Calculations on Ga substituting for Ni in NiSi [Pmmn] (1 in 16) with DFT-HSE06 yield an average DOS within approximately ±0.4 eV of the Fermi level of 0.278 states/eV per atom. Calculations on monoclinic TiSn<sub>3</sub>S<sub>4</sub>Te<sub>4</sub> [#12] with BEEF-vdW yield an average DOS within approximately ±0.4 eV of the Fermi level of 0.384 states/eV per atom. Calculations on a neutral vacancy on the La sublattice (site 1 of 7) in triclinic La<sub>13</sub>Zn<sub>2</sub> [#2] (30-atom supercell) with DFT-r2SCAN yield an average DOS within approximately ±0.4 eV of the Fermi level of 1.333 states/eV per atom. Calculations on Sc6PtSe5 [C2/m] with HLE17 yield an average DOS within approximately ±0.4 eV of the Fermi level of 0.614 states/eV per atom. With mBEEF, we obtain for a neutral vacancy on the Pt sublattice (site 2 of 3) in tetragonal Pt<sub>5</sub>Al [#123] (54-atom supercell) an average DOS within approximately ±0.4 eV of the Fermi level of 0.950 states/eV per atom. With DFT-r2SCAN, we obtain for a neutral O interstitial in Zr4SnPN2 [P-6m2] (32-atom cell) an average DOS within approximately ±0.4 eV of the Fermi level of 0.334 states/eV per atom. Calculations on trigonal Mg<sub>3</sub>Y<sub>3</sub>PtCuZn [#143] with DFT-r2SCAN yield an average DOS within approximately ±0.4 eV of the Fermi level of 0.737 states/eV per atom. Calculations on Cd substituting for In in InB3P2As2 [Amm2] (16.7% Cd) with DFT-HSE06 yield an average DOS within approximately ±0.4 eV of the Fermi level of 0.052 states/eV per atom.